Computed values

1. Ga1 In1 S1 Se1 in No. 156: DFT-HSE06 calculated widest DOS gap near the Fermi level E$_{F}$ 1.520 eV, calculated energy of the lowest unoccupied state relative to the highest occupied state 1.520 eV
2. ordered Ta$_{0.5}$Nb$_{0.5}$P in No. 44, (010) face, 10.0 Å thick film: DFT-PBE surface energy γ 2.69 J/m²
3. Mn2 S3 Zn1 in No. 71: PET-OMat-S (machine-learned potential) (remark: not the ground state) Voigt–Reuss–Hill shear modulus 38.15 GPa, Hill Young's modulus E$_{H}$ 94.67 GPa, Hill-averaged Poisson ratio 0.241, v$_{L}$ (polycrystal) 5.052 km/s, shear sound speed (polycrystalline) 2.952 km/s, θ$_{D}$ from the mean sound velocity 377.9 K
4. Pt1 S1 Se5 Sn2 in No. 8, nanosheet, 1 ML: r²SCAN+D3(BJ) (remark: doubtful) valence band maximum below the vacuum level 6.34 eV
5. Hg in Im-3m, (001) surface, 7.6 Å film: DFT-PBE valence band maximum below the vacuum level 5.34 eV
6. Mg1 S3 Se3 Sn2 Zn3 in No. 157: PET-OMat-S (machine-learned potential) (remark: doubtful: the cell and its end members may not have kept one structure) energy relative to the composition-weighted average of MgZnSSe and SnZnSSe in their P3m1 forms 57.50 meV/atom
7. zinc-blende AlAs in F-43m, neutral As vacancy, 32-atom cell: DFT-PBEsol average nearest-neighbor outward relaxation at the defect site -0.261 Å, largest atomic shift in the host crystal 0.261 Å
8. Se1 Te1 W1, neutral Se vacancy in a sheet, 36 atoms per supercell: PBE0@PBE calculated widest DOS gap near the Fermi level E$_{F}$ 2.326 eV, calculated energy of the lowest unoccupied state relative to the highest occupied state 2.326 eV
9. Hf1 Nb1 O4 in No. 115, neutral Nb vacancy, 24 atoms per supercell: DFT-PBE density of states N(E) averaged over approximately E$_{F}$ ± 0.4 eV 0.252 states/eV per atom
10. Bi1 Cu1 O1 Se1 in No. 129: DFT-PBE calculated E$_{g}$ 0.28 eV [experimental value: band gap = 0.8 eV (ZrSiCuAs type, indirect)]
11. MgZn5O6 in P3m1, neutral O vacancy (site 1 of 6), 36-atom cell, from the pure elements: DFT-PBEsol formation energy E$_{f}$ 3.85 eV
12. ordered Ga$_{0.5}$Al$_{0.5}$P in No. 156, neutral Al vacancy, 36 atoms per supercell: PBE+D3(BJ) M$_{tot}$ per cell 1.074 Bohr magnetons, largest local spin magnetic moment μ$_{spin}$ 0.436 Bohr magnetons